Computed values

Crystal & Symmetry & System & Functional & Remark & Result \\
\hline
hydroxylated α-cristobalite SiO$_{2}$(101) (single silanols, 4.9 OH/nm²) & - & band of the O-H stretch of hydrogen-bonded OH bonded to Si (the 2nd highest in wavenumber of 4 such; one mode per cell) at the reacting site before the step Si-O-H* + HfCl4 → Si-O-HfCl3* + HCl (earlier: SiCl4 binds at O-H and loses Cl as HCl, then H2O replaces the grafted group's Cl with OH, releasing HCl (three times)), slab model with a cell area of 1.6 nm² & PBEsol & - & average length of the stretching bonds 0.994 Å \\
amorphous phase of In-Ga-Zn-O with 2:1:3 cation stoichiometry & - & O atom (neighbours Ga at 1.91 Å (which has 4 O), Zn at 2.00 Å (4 O), Zn at 2.11 Å (4 O), In at 2.17 Å (4 O)), defect-free, melt-quenched sample 3, broadened by 1 eV, energy scale aligned to the experimental peak of ZnO & r2SCAN with a full core hole & such values missed their lab check; a learned potential made the glass & O K-edge absorption onset at a cross section of 0.25 Mb 532.13 eV; centroid energy of the O K-edge absorption spectrum between 528 and 548 eV 538.50 eV; O K-edge XAS peak position (1st of 4 peaks) 535.0 eV; O K-edge XAS peak position (peak 2 of 4) 537.2 eV; oxygen K-edge NEXAFS peak position (3rd peak out of 4) 539.8 eV; X-ray absorption peak energy E$_{p}$ (O K edge, 4th of 4 peaks) 545.5 eV \\
reaction Ni(CH2CHCH2)(Cp)* → Ni(Cp)* + CH2CHCH2* on Al/Ni-terminated NiAl(110) precovered with 5.3 CH3 per nm² & - & periodic surface cell of 0.94 square nanometres & harmonic transition-state theory on RPBE//rev-vdW-DF2 & DFT didn't follow the whole path; may be too fast, as any rise to the separated fragments isn't counted & log10 of the probability of reaction per impinging gas molecule at 300 °C, provided the layer does not block it -22.3 \\
amorphous GaZnO_x (Ga/Zn = 2/1) & - & Zn atom (neighbours O at 1.95, 1.96 and 2.10 Å; H at 1.64 Å; nearest metal Ga at 2.91 Å; 1.64 Å from the defect) at an O vacancy holding one H (charge +1; as H on metal; the missing O was bonded to 2 Ga and 1 Zn; nearest metals Ga at 1.6 Å, Zn at 1.9 Å, Ga at 2.1 Å, Zn at 3.4 Å and Zn at 3.7 Å) & HSE06 ΔSCF on r2SCAN geometries & not checked against measurements; a learned potential made the glass; without the cell's charged background, about 0.2 eV higher per unit of positive charge & Zn 2p chemical shift in binding energy, referenced to the average of all Zn sites in the defect-free film -0.05 eV \\
RuTi & Pm$\bar{3}$m, No. 221 & tantalum diffusion via vacancies, substituting for Ti, as a complex with a vacant Ti site & PBEsol on r2SCAN geometries & not checked against measurements & vacancy–solute binding energy, positive for attraction 0.16 eV \\
surface reaction HCOOH_ads → COOH_ads + H_ads on Ru(0001) with 5.9 × 10¹⁴ cm⁻² of preadsorbed O & - & periodic surface cell of 1.02 square nanometres & harmonic transition-state theory on optB88-vdW//rev-vdW-DF2 & the same calculation in rev-vdW-DF2 missed its lab check on clean surfaces' barriers; the barrier may be too high, as the path starts above the reactants' lowest state & log10 of the forward rate constant in s⁻¹ at 200 °C 3.1; log10 of the forward rate constant in s⁻¹ at 300 °C 4.7; log10 of the forward rate constant in s⁻¹ at 400 °C 5.9; log10 of the site-normalized backward rate constant in s⁻¹ at unit coverages, 300 °C 5.1 \\
clean aluminum (111) surface & - & ordered monolayer of the thiol C18H38S (R-SH → RS* + ½ H2, R = octadecyl) & optB88-vdW on rev-vdW-DF2 geometries & not checked against measurements; a thicker slab binds a little more weakly; a small difference, which magnifies errors & differential reaction energy per molecule from 3.63 to 4.15 molecules/nm² (negative = favorable) -2.7 eV; differential reaction energy per molecule from 4.15 to 4.84 molecules/nm² (negative = favorable) -3.2 eV \\
AlAs & - & zinc–vacancy pair moving on the aluminum sublattice, path: the lowest for long-range travel, charge -4 & r2SCAN & the pair may not be bound; a rival form or path lies close; not checked against measurements & diffusion barrier at -1.5% volume change under isotropic (hydrostatic) strain 1.749 eV; diffusion barrier at +1.5% volume change under isotropic (hydrostatic) strain 1.764 eV; minimum hopping barrier among orientations at ε$_{biaxial}$ = +2% in the (001) plane 1.642 eV; lowest migration barrier over all orientations with uniaxial stress along [110] giving -1% strain 1.700 eV; lowest migration barrier over all orientations with uniaxial stress along [110] giving +1% strain 1.730 eV \\
gaseous WHEt5 & - & name: pentaethylhydridotungsten & ωB97M-V//ωB97X-D3(BJ) & not checked against measurements & IE_v 8.45 eV; IE_ad (rearranged cation structure) 5.52 eV; vertical electron affinity 0.40 eV; adiabatic electron affinity EA_ad (anion undergoes rearrangement) 1.27 eV; vertical electron detachment energy of the rearranged anion 1.67 eV \\
gaseous HfO(OH) & - & name: hydroxooxohafnium & binary-encounter-Bethe (BEB) theory on G0W0 levels//ωB97X-D3(BJ) & not checked against measurements & k$_{iz}$ (Maxwellian, T$_{e}$ = 2 eV) 6.4e-16 m³/s; k$_{iz}$ (Maxwellian, T$_{e}$ = 3 eV) 3.6e-15 m³/s; k$_{iz}$ (Maxwellian, T$_{e}$ = 5 eV) 1.8e-14 m³/s; k$_{iz}$ (Maxwellian, T$_{e}$ = 10 eV) 7.3e-14 m³/s \\
gas-phase proton-transfer reaction Sn(CH$_{3}$O)$_{2}$Cl$_{2}$ + CH$_{3}$OH → Sn(CH$_{3}$O)$_{3}$Cl + HCl & - & - & PBE0-D3(BJ)//ωB97X-D3(BJ) & the same calculation in ωB97M-V missed its lab check on activation energies; the saddle lies below the separated products & singlet TS enthalpy relative to isolated reactants (T = 298 K) 36.9 kJ mol⁻¹ \\
AsTa & I4$_{1}$md, No. 109 & freestanding 1.17-nm-thick (001)-oriented thin film, 8 atomic layers thick, inequivalent surfaces, Ta-terminated top covered by an ordered hydrogen overlayer at 8.4 atoms nm⁻² & r2SCAN & not checked against measurements; for the clean film: magnetic here, unlike the bulk, perhaps spuriously & E$_{ads}$ per H atom (vs. ½ H$_{2}$, negative = exothermic, ZPE excluded) -0.95 eV \\